Computed values

Crystal; Space group; Case; Method; Remark; Formation energy [eV]
potassium magnesium phosphide KMgP; P4/nmm; neutral vacancy on the Mg sublattice, 24-atom cell, from the pure elements; SevenNet-l3i5 (machine-learned potential); -; 2.74
C15 ZrMo2; Fd-3m; neutral Mo vacancy, 24-atom cell, Mo-rich; PET-MAD-S 1.6 (machine-learned potential); -; 3.07
scandium bismuth aluminum oxide ScBiAl2O6; R3; neutral vacancy on the Sc sublattice, 40-atom cell, from the pure elements; r²SCAN; -; 11.35
Na3OCl; Pm-3m; neutral vacancy on the O sublattice, 35-atom cell, from the pure elements; LDA; doubtful: it includes the strain energy of another functional's geometry; 5.16
CuAu-ordered InAlAs2; P-4m2; neutral As interstitial, 32-atom cell, from the pure elements; SevenNet-0 (machine-learned potential); -; 1.83
HfZr2TiO8; I-4; neutral Zr vacancy (4-fold site), 24-atom cell, from the pure elements; AM05; doubtful: it includes the strain energy of another functional's geometry; 15.02
hafnium titanium nitride HfTi2N3; I4/mmm; neutral vacancy on the N sublattice (next to 1 Hf and 5 Ti), 30-atom cell, from the pure elements; SevenNet-0 (machine-learned potential); -; 2.91
titanium nitride TiN; I4/mmm; neutral interstitial N, under -4.5% of biaxial strain in the (001) plane, 32-atom cell, N-rich; PBEsol; doubtful: it includes the strain energy of another functional's geometry; 5.81